[r2SCAN on HSE06 geometries] w-AlN, Ga incorporated on the Al sublattice next to a missing Al atom, charge -2, spin 1/2, about Cs symmetry, nucleus: Al with 4 N at 1.86 to 1.90 Å, 1.86 Å from the atom with the most spin, mean of 2 alike: ²⁷Al C_Q = 3.57 MHz, ∫(ρ↑ − ρ↓) dV over the atom's Voronoi cell = -0.002 electrons